rhombohedral AgSb3 (silver antimonide) (R-3m, No. 166), (10-10) facet, 12.1 Å thick film by r²SCAN -> γ_surf 0.36 J/m²
orthorhombic HfRuSi (hafnium ruthenium silicide) (Pnma, No. 62), (100) facet, 15.9 Å thick film by PET-OMAD-S (machine-learned potential) -> γ_surf 2.61 J/m²
cubic NiCuTe (nickel copper telluride) (F-43m, No. 216), (110) facet, 10.2 Å thick film by LDA (remark: doubtful: it includes the strain energy of another functional's geometry) -> γ_surf 0.95 J/m²
rhombohedral La-Ag-Zn compound LaAg2Zn(11-20) slab (R-3m, No. 166), 4.6 Å thick film by GGA-PBEsol -> γ_surf 0.99 J/m²
tetragonal Zn5S4Te(100) slab (I-4, No. 82), 13.0 Å thick film by PBEsol+D3 (remark: doubtful: it includes the strain energy of another functional's geometry) -> γ_surf 1.24 J/m²
hexagonal dihafnium silicide(10-10) slab (P-62m, No. 189), 6.3 Å thick film by HSE06 (remark: doubtful: it includes the strain energy of another functional's geometry) -> γ_surf 2.39 J/m²
SrNi2Ge (R-3m), (11-20) surface, 6.1 Å film by r²SCAN -> γ_surf 1.23 J/m²
rhombohedral tin monocarbide(11-20) slab (R-3m, No. 166), 5.3 Å thick film by r²SCAN -> γ_surf 0.61 J/m²
tetragonal ScZrTe (scandium zirconium telluride) (P4/nmm, No. 129), (101) facet, 10.9 Å thick film by LDA (remark: doubtful: it includes the strain energy of another functional's geometry) -> γ_surf 1.68 J/m²
tetragonal Y-Ni-Cu compound YNi2Cu4(101) slab (I4/mmm, No. 139), 7.6 Å thick film by LDA (remark: doubtful: it includes the strain energy of another functional's geometry) -> γ_surf 2.06 J/m²
hexagonal Ba-Ga compound BaGa3(10-11) slab (P63/mmc, No. 194), 10.9 Å thick film by GGA-PBEsol -> γ_surf 0.63 J/m²
tetragonal Mg-Sn-Bi compound MgSnBi2(110) slab (I-42d, No. 122), 7.1 Å thick film by PBEsol+D3(BJ) (remark: doubtful: it includes the strain energy of another functional's geometry) -> γ_surf 0.60 J/m²
Pt2Zn4AlSi (P-6m2), (11-20) surface, 8.4 Å film by GGA-PBEsol -> γ_surf 1.34 J/m²
rhombohedral Ru-Pt compound Ru6Pt(10-11) slab (R-3m, No. 166), 9.3 Å thick film by r²SCAN -> γ_surf 2.90 J/m²
AuAg2In (I4/mmm), (100) surface, 6.1 Å film by r2SCAN+SOC (remark: doubtful: it includes the strain energy of another functional's geometry) -> γ_surf 0.95 J/m²
Y2Co2Zn (Immm), (100) surface, 4.0 Å film by HISS (remark: doubtful: it includes the strain energy of another functional's geometry) -> γ_surf 1.27 J/m²
CaLaInGa (F-43m), (110) surface, 8.0 Å film by HSE06 (remark: doubtful: it includes the strain energy of another functional's geometry) -> γ_surf 0.72 J/m²
hexagonal ZrPtSi (zirconium platinum silicide) (P63mc, No. 186), (10-10) facet, 7.3 Å thick film by HSE12s (remark: doubtful: it includes the strain energy of another functional's geometry) -> γ_surf 2.32 J/m²
triclinic CsSnS3 (cesium tin sulfide) (P-1, No. 2), (110) facet, 10.8 Å thick film by SevenNet-l3i5+D3(BJ) (machine-learned potential) -> γ_surf 0.25 J/m²
tetragonal ZrNi2Ge3 (zirconium nickel germanide) (I4/mmm, No. 139), (001) facet, 11.9 Å thick film by LDA (remark: doubtful: it includes the strain energy of another functional's geometry) -> γ_surf 1.58 J/m²
rhombohedral Ti-Ta-Ru-Al compound TiTa2Ru4Al(11-20) slab (R-3m, No. 166), 10.9 Å thick film by r²SCAN -> γ_surf 2.60 J/m²
tetragonal Y-Cu-Bi compound YCuBi2(100) slab (P4/nmm, No. 129), 4.5 Å thick film by r2SCAN+D3(BJ) -> γ_surf 0.72 J/m²
orthorhombic Mg-Ir-Al compound Mg2Ir2Al(010) slab (Immm, No. 71), 5.6 Å thick film by GGA-PBEsol -> γ_surf 2.18 J/m²
monoclinic Sc2W2C3 (scandium tungsten carbide) (C2/m, No. 12), (001) facet, 10.3 Å thick film by HSE06 (remark: doubtful: it includes the strain energy of another functional's geometry) -> γ_surf 2.42 J/m²